With r2SCAN+U+rVV10, we obtain for F2SeW in #10 a magnetic moment per atom of 0.00 μ_B/atom.

With r2SCAN+rVV10, we obtain for LaLuTe3 in #70 a computed min. direct gap of 1.02 eV.

Calculations on Fe6MoTi2 in #166 with PBEsol yield an atomic volume of 11.9 Å³/atom.

Calculations on As4Ga3In in #215 with HSE06 yield a computed band-gap energy of 1.00 eV. Experimentally, In0.25Ga0.75As (alloy, F-43m) has a band gap of 1.18 eV (film, strained on GaAs, optical measurement).

Calculations on Ga2LaLuO6 in #15 with r2SCAN yield a computed min. direct gap of 4.16 eV.

Calculations on BiGaZrO5 in C2 (no spin) with r2SCAN+rVV10 yield a volumetric mass density of 7.29 g/cm3 and an E_coh of 5.74 eV/atom.

With LDA against the same mixture relaxed again, we obtain for Ba5TeS4 in R-3m (compare: mixture) a LDA energy relative to the mixture of competing phases of 17 meV per atom.

With HSE06, we obtain for MnAl(AsO4)2 in C2 a Young's modulus calculated with HSE06 of 49 GPa, a modulus of elasticity in shear of 23.5 GPa, a HSE06 bulk modulus of 18 GPa and an isotropic aggregate Poisson's ratio of 0.054.

Calculations on LaAuS in Pnma with r2SCAN+rVV10 yield a volumetric mass density of 8.00 g/cm3, an energy relative to competing phases of 184 meV per atom and an E_coh of 5.27 eV/atom.

With r2SCAN, we obtain for Ga5Ni6Sc2 in #200 a formation enthalpy of -0.55 eV/atom.

Calculations on V2NiCu in Ama2 with r2SCAN yield a magnetic moment per atom of 0.33 μ_B/atom.

Calculations on O4SiZn2 phase III with HSE06 yield a magnetic moment per atom of 0.00 μ_B/atom.

With r2SCAN, we obtain for a (110) slab of FeNaO2 in #198 a VBM depth below vacuum of 4.42 eV.

With a photovoltaic cell's simulation (drift-diffusion, with HSE06's gap and AMSET on r2SCAN's bands), we obtain for As2BaGaLiO5Sc2Sr2 in #67 a photovoltaic efficiency η in sunlight of 3.7 %, a fill factor under solar illumination of 80 %, a short-circuit current density J_sc normalized to solar irradiance of 43 mA/W and a PV cell open circuit voltage under solar irradiation of 1.09 V.

With r2SCAN, we obtain for Be3Zn3P4 in Pmm2 a computed band-gap energy of 0.82 eV.

Calculations on LiMg2NaP2 in #216 with r2SCANh yield a magnetic moment per atom of 0.00 μ_B/atom.